Simulation summary

Formula; Symmetry; Functional; Remark; Result
InZnNS; Pna21; r2SCAN; -; "crystal density 5.37 g cm⁻³; atomisation energy per atom 3.37 eV atom⁻¹"
TiPbSr2O6; P21/c; r2SCAN; -; net magnetic moment μ 0.00 μ_B/atom
R-3m CdCl2(0001) on P-3m1 SnS2(0001); -; r2SCAN+rVV10; -; "ideal work of separation (W_sep) 0.240 J/m^2; minimum distance across the interface d_min 3.72 Å; interfacial dipole energy -0.0726 eV"
I41/a CaMoO4(101) on C2/m In2Ge2O7(010); -; r2SCAN+rVV10; -; "ideal work of separation (W_sep) 1.03 J/m^2; minimum distance across the interface d_min 2.15 Å; interfacial dipole energy -1.09 eV"
Fm-3m SrO(100) on I-42d CuInSe2(103); -; r2SCAN+rVV10 with HSE06 band edges; -; "valence band offset of SrO with respect to CuInSe2 -0.962 eV; conduction band offset of SrO with respect to CuInSe2 3.07 eV"
Re on Ga2AsSb(110); -; r2SCAN; -; interfacial energy 1.36 J/m^2
In2Th6O; Fm-3m; r2SCAN; the crystal is unstable; energy released on reaction with solid magnesium 4.18 eV per Mg atom
cubic Si (111) covered by trigonal Ti3O (0001); -; r2SCAN+rVV10 with HSE06 band edges; this method failed a lab check: a barrier's change between two metals on one substrate; "Schottky barrier to the conduction band 0.337 eV; Schottky barrier to the valence band 0.779 eV"